{"formula": "rutile TiO2 with 1 Ti replaced by Ge in a supercell of 8 formula units", "case": "(101)-oriented film fully strained on RuO2, P-1 symmetry, axes of the ideal rutile cell", "xc": "LDA", "remark": "not checked against measurements", "lattice parameter a [angstrom]": 4.566, "unit-cell edge length b [angstrom]": 4.430, "c-axis lattice constant [angstrom]": 2.925, "cell volume divided by the number of formula units [Å3]": 29.58, "maximum lattice angle deviation from 90° [deg]": 0.6}
{"formula": "Co(iPr-amd) adsorbed on Si-terminated CoSi2(111)", "case": "iPr-amd: N,N'-diisopropylacetamidinate", "xc": "rev-vdW-DF2", "minimum bond length from adsorbed-species cobalt to surface silicon [angstrom]": 2.27, "minimum Co-Co bond length between adsorbate and surface [angstrom]": 2.56, "minimum bond length from adsorbed-species nitrogen to surface silicon [angstrom]": 1.83, "longest intra-adsorbate C-C bond length [angstrom]": 1.53, "Co-N bond length of the adsorbed species [angstrom]": 1.94, "max. C-N bond length (adsorbate) [angstrom]": 1.49}
{"formula": "amorphous 3:1:2 indium-gallium-zinc oxide", "case": "O atom (bonded to 4 In; 2.85 Å from the defect) at an O vacancy holding one H (charge +1; as H on metal; the missing O was bonded to 2 In, 1 Ga and 1 Zn; nearest metals Zn at 2.0 Å, In at 2.1 Å, Ga at 2.3 Å, In at 2.5 Å and Zn at 3.2 Å)", "xc": "r²SCAN", "remark": "not checked against measurements; a learned potential made the glass; without the cell's charged background, about 0.2 eV higher per unit of positive charge; with the core hole its sign may differ", "O 1s XPS binding energy shift (initial-state approximation) referenced to the mean of all O sites in the defect-free film [eV]": 0.10, "initial-state ΔBE(O 1s) vs. the same atom without the defect [eV]": 0.13}
{"formula": "Ge(100)-(2×1), with one H on each dimer atom", "case": "reaction Ge-H* + InMe3 → Ge-InMe2* + CH4 (ligand exchange on a hydrogen-ended surface), 1.28 nm² cell", "xc": "transition-state theory on ωB97M-V//r²SCAN+rVV10", "remark": "not checked against measurements", "base-10 logarithm of the per-site rate (s⁻¹, per free site) of barrier crossing from the gas at 1 Torr and 100 °C": -8.3, "base-10 logarithm of the per-site rate (s⁻¹, per free site) of barrier crossing from the gas at 1 Torr and 200 °C": -6.5, "base-10 logarithm of the per-site rate (s⁻¹, per free site) of barrier crossing from the gas at 1 Torr and 300 °C": -5.3, "base-10 logarithm of the per-site rate (s⁻¹, per free site) of barrier crossing from the gas at 1 Torr and 400 °C": -4.4, "log10(k/s⁻¹) from the adsorbed state at 100 °C": -3.2, "log10(k/s⁻¹) from the adsorbed state at 200 °C": 0.2}